Simulation summary

Within harmonic transition-state theory on r2SCAN+rVV10//rev-vdW-DF2, Hacac* → acac* + H* on the Rh(100) surface (Hacac: acetylacetone (enol), acac: acetylacetonate) (remark: the same calculation in rev-vdW-DF2 missed its lab check on barriers) is found to have a log10 of the forward rate constant in s⁻¹ at 200 °C of 4.9, a log10 of the forward rate constant in s⁻¹ at 300 °C of 6.5, a log10 of the forward rate constant in s⁻¹ at 400 °C of 7.6, a log10 of the site-normalized backward rate constant in s⁻¹ at unit coverages, 300 °C of 4.4 and a log10 of the reactive sticking probability at 300 °C of 0.0.